## IrCuAl₆ in P6̄m2, no. 187
PET-OMat-S (machine-learned potential) results
elastic stiffness coefficient c44: 26.88 GPa
Hill-averaged Poisson ratio: 0.430

## Ti2TaMoNi2 in P4mm
PET-OMat-S (machine-learned potential) results
elastic stiffness coefficient c44: 26.57 GPa
Hill-averaged Poisson ratio: 0.386
speed of sound (longitudinal, polycrystalline): 4.852 km s⁻¹
shear sound speed (polycrystalline): 2.092 km s⁻¹
θ_D^el: 287.5 K

## Rb₃O₄F in I4/mmm, no. 139
SevenNet-0 (machine-learned potential) results
elastic stiffness coefficient c44: 6.69 GPa
Hill-averaged Poisson ratio: 0.277
speed of sound (longitudinal, polycrystalline): 3.194 km s⁻¹
shear sound speed (polycrystalline): 1.775 km s⁻¹
θ_D^el: 210.8 K

## CoPt₃ in P4/nmm, no. 129
r2SCAN results
remark: doubtful
elastic stiffness coefficient c44: 82.54 GPa
Hill-averaged Poisson ratio: 0.367
speed of sound (longitudinal, polycrystalline): 4.336 km s⁻¹
shear sound speed (polycrystalline): 1.990 km s⁻¹
θ_D^el: 275.2 K

## SrCd4Ge3 in P4/mmm
MACE-MPA-0 (machine-learned potential) results
elastic stiffness coefficient c44: 13.00 GPa
Hill-averaged Poisson ratio: 0.362
speed of sound (longitudinal, polycrystalline): 3.076 km s⁻¹
shear sound speed (polycrystalline): 1.430 km s⁻¹
θ_D^el: 165.6 K

## Sc₂NiAl₄Ge₂ in I4/mmm, no. 139
PET-OMat-S (machine-learned potential) results
elastic stiffness coefficient c44: 44.84 GPa
Hill-averaged Poisson ratio: 0.259
speed of sound (longitudinal, polycrystalline): 6.094 km s⁻¹
shear sound speed (polycrystalline): 3.478 km s⁻¹
θ_D^el: 445.8 K

## ordered Mg₀.₂Cd₀.₄Zn₀.₄O in I4̄m2, no. 119
MACE-MPA-0 (machine-learned potential) results
elastic stiffness coefficient c44: 43.14 GPa
Hill-averaged Poisson ratio: 0.371
speed of sound (longitudinal, polycrystalline): 5.185 km s⁻¹
shear sound speed (polycrystalline): 2.349 km s⁻¹
θ_D^el: 326.7 K

## Cr₂Fe₂PtNi₃ in I4mm, no. 107
PET-OMat-S (machine-learned potential) results
elastic stiffness coefficient c44: 128.6 GPa
Hill-averaged Poisson ratio: 0.262
speed of sound (longitudinal, polycrystalline): 5.414 km s⁻¹
shear sound speed (polycrystalline): 3.076 km s⁻¹
θ_D^el: 447.2 K

## LiScSn₂O₆ in R3, no. 146
SevenNet-0+D3(BJ) (machine-learned potential) results
elastic stiffness coefficient c44: 69.77 GPa
Hill-averaged Poisson ratio: 0.292
speed of sound (longitudinal, polycrystalline): 6.343 km s⁻¹
shear sound speed (polycrystalline): 3.441 km s⁻¹
θ_D^el: 505.2 K

## Mn₄Fe in I4/m, no. 87
MEAM (force field) results
remark: doubtful: it relaxed to a cell whose proportions differ from the given one's by over 8%
elastic stiffness coefficient c44: 87.03 GPa
Hill-averaged Poisson ratio: 0.333
speed of sound (longitudinal, polycrystalline): 5.346 km s⁻¹
shear sound speed (polycrystalline): 2.675 km s⁻¹
θ_D^el: 387.1 K

## ordered Cd₀.₈₇₅Zn₀.₁₂₅Se₀.₁₂₅Te₀.₈₇₅ in R3m, no. 160
MACE-MPA-0 (machine-learned potential) results
elastic stiffness coefficient c44: 10.55 GPa
Hill-averaged Poisson ratio: 0.339
speed of sound (longitudinal, polycrystalline): 3.095 km s⁻¹
shear sound speed (polycrystalline): 1.527 km s⁻¹
θ_D^el: 155.9 K

## In₇As₄Sb₃ in R3, no. 146
r2SCAN results
elastic stiffness coefficient c44: 22.25 GPa
Hill-averaged Poisson ratio: 0.285
empirically predicted hardness H_V: 3.809 GPa
speed of sound (longitudinal, polycrystalline): 3.878 km s⁻¹
shear sound speed (polycrystalline): 2.127 km s⁻¹
θ_D^el: 224.2 K